r²SCAN predicts that Zr2Ir (I4/mcm) has a crystal density of 10.19 g/cm³, an energy above the lowest-energy combination of other phases of 33 meV/atom, an E_coh per atom of 6.90 eV/atom and an electronic density of states at the Fermi level N(EF) of 0.97 per eV per atom.

r²SCAN gives inverse Heusler Fe2CoGa a crystal density of 8.49 g/cm³, an energy above the lowest-energy combination of other phases of 69 meV/atom, an E_coh per atom of 4.34 eV/atom and an electronic density of states at the Fermi level N(EF) of 0.69 per eV per atom.